Simulation summary

Formula; System; experiment; Theory; Remark; Result
rhombohedral germanium monotelluride; -; a = 4.17, c = 10.66 Å (rhombohedral), density = 6.2 g/cm³ (approximate); PBE; -; "unit-cell edge length a 4.226 Å; mass density 5.903 g/cm³; mean nearest-neighbour distance 2.851 Å; shortest interatomic distance 2.851 Å"
In₄SSeTe₂; atomically thin sheet; -; PBE+D3(BJ); doubtful: it includes the strain energy of another functional's geometry; E_mix (reference: In₂TeSe and In₂TeS sheets of the same type) -0.439 meV per atom